DFT results

Calculations on the O-decorated Σ9 (114)[11̄0] symmetric tilt grain boundary in bcc Mo (segregant areal density 1.19 nm^-2) with RPBE (remark: the same calculation in r2SCAN missed its lab check) yield a strongest-binding-site segregation energy, relative to the most stable site in bulk Mo (negative if bound) of -2.20 eV.